Crystal  Symmetry  Case  Functional  Remark  Result
4H-silicon carbide  -  Cl on the C site next to Ti on the Si site, 4H polytype, charge 0, spin 1/2, on the quasi-cubic site of C and the quasi-cubic site of Si, about Cs symmetry, nucleus: C with 3 Si at 1.84 to 1.87 Å and 1 Ti at 1.96 Å, 1.96 Å from the atom with the most spin  r²SCAN on HSE06 geometries  the ground state is unsure; in a test radical the isotropic part was over 25% off the all-electron value  A_iso(¹³C) -10.2 MHz; ¹³C anisotropic hyperfine parameter b (A∥ = a + 2b) 0.48 MHz
carbon  Fd3̄m, No. 227  Ga substitutional, charge +1, spin 1, about C3v symmetry, nucleus: C with 4 C at 1.53 to 1.54 Å, 2.35 Å from the atom with the most spin, mean of 6 alike  PBEsol on HSE06 geometries  probably depends on the cell's size  A_iso(¹³C) 4.47 MHz; ¹³C anisotropic hyperfine parameter b (A∥ = a + 2b) 2.07 MHz; net unpaired spin inside the atomic Voronoi polyhedron 0.031 electrons